Simulation summary

PBEsol on rescaled r2SCAN geometries gives an unsupported (112) film with a thickness of 0.66 nm, made of NbP (I4$_1$md, #109) (asymmetric slab of 6 atomic layers, ordered H adlayer (3.4 atoms/nm²) on the Nb-terminated top surface) (remark: not checked against measurements) an adsorption energy per H atom (against ½ H2, negative if bound, without zero-point energy) of -1.05 eV.